Calculated properties

We ran DFT-r2SCAN on Ag1 O2 Rb5 Te1 (space group P4/mmm, No. 123) and found that its lattice parameter along the a axis is 5.657 Å and its cell length c is 9.601 Å.
When F substituting for O (4-fold site) in MgCu2O3 (space group Pmmn) (1 in 24) is calculated with DFT-r2SCAN, the lattice parameter along the a axis is 4.020 Å, the lattice parameter b is 9.426 Å, the cell length c is 3.171 Å, the mean dopant–neighbour distance over the 4 closest atoms is 2.086 Å and the change in cell volume per atom is 0.542 %.